Within HSE06, CdSiF6 (R-3) (-2% biaxial strain in the (10-10) plane) is found to have a lattice constant c of 13.30 Å, a density of 4.056 g/cm³, a mean distance to the nearest neighbour of 1.756 Å, a shortest distance from F to its first shell of neighbours of 1.688 Å, a longest distance from F to its first shell of neighbours of 1.690 Å and a strain normal to the (10-10) plane of 1.125 %.
Within HSE06, Ru2PtCuAl2 intermetallic (C2, monoclinic) is found to have a lowest optical phonon at the zone centre (negative if imaginary) of 92.86 cm⁻¹.
Within LDA (VWN), Ti3In (I4/mmm) (+1% uniaxial strain along [001]) is found to have a calculated band gap of 0.00 eV.
Within LDA, B2 RuTi (Pm$\bar{3}$m, #221) (+6.75% shear deformation between [001] and [110]) is found to have a lowest optical phonon at the zone centre (negative if imaginary) of 214.7 cm⁻¹.
Within PET-OMat-S (machine-learned potential), CuCaSiGe$_{2}$ (I4mm, #107) is found to have an elastic constant C44 of 35.69 GPa and a Poisson's ratio (Hill average) of 0.372.
Within MGGAC, Al3AsSb2 (Imm2) is found to have a hole mass (harmonic mean over directions) of 0.298 m_e.
Ta6NiPt (Pm-3) was studied in M06-SX, where its density of states within about 0.2 eV of the Fermi level equals 0.459 states/eV per atom.
NiScLiSi (F$\bar{4}$3m, #216) was studied in HSE06, where its lattice constant a equals 5.937 Å, its density equals 4.401 g/cm³, its mean distance to the nearest neighbour equals 2.571 Å, its shortest distance from Si to its first shell of neighbours equals 2.571 Å and its longest distance from Si to its first shell of neighbours equals 2.571 Å.
Within PBEsol, Fe$_{3}$VZr$_{2}$ (R$\bar{3}$m, #166) (external pressure of 8 GPa) is found to have a net moment of 0.25 μB per atom.
AuCs$_{4}$I$_{2}$Cl (P2/m, #10) was studied in WC (remark: doubtful: it includes the strain energy of another functional's geometry), where its energy of formation equals -1.37 eV per atom.
Within mBEEF, AlRh$_{2}$Mg (P4/mmm, #123) is found to have an energy of formation of -1.01 eV per atom.
Within MS2, Sc3TiSn2N2 (P3m1) is found to have an energy of formation of -1.31 eV per atom.